Calculated properties

1. TiMoMn4 (F-43m, cubic), neutral Ti monovacancy (V_Ti), 24-atom cell: r2SCAN meta-GGA density of states within about 0.4 eV of the Fermi level 1.265 states/eV per atom
2. In3GaAl4N8 (P3m1, trigonal): r2SCAN meta-GGA lattice constant a 3.271 Å, lattice constant c 21.41 Å